DFT (PBEsol) run on Ga₆PSb₅ in No. 156 (remark: metallic, and in good metals electrons carry most of the heat; the lattice part leaves out scattering by electrons, so may be too high) finished: lowest zone-centre optic mode frequency (negative when imaginary) = 29.41 cm-1, average lattice thermal conductivity at room temperature = 13.86 W/(m K), κ_lat ⊥ c at room temperature = 15.61 W/(m K), average κ_L at room temperature (isotopically pure) = 14.11 W/(m K)